We ran r2SCAN+rVV10 on the band of the rock of CH3 bonded to Si (the highest in wavenumber of 3 such; 3 modes per cell) at the reacting site before the step O-SiMe3* + ZnEt2 → O-ZnEt* + SiMe3Et (earlier: SiMe3(NMe2) binds at O-H and loses NMe2 as HNMe2) on α-cristobalite SiO2(101) surface with 4.9 single silanol groups per nm² (cell area 1.6 nm²) (remark: such values missed their lab check in r2SCAN+rVV10) and found that its harmonic wavenumber of the lowest mode in the band is 852 cm-1, its harmonic vibrational frequency of the band's highest mode is 876 cm-1, its harmonic IR band position for out-of-plane polarization is 875 cm-1 and its band position (harmonic, electric vector parallel to the surface) is 855 cm-1.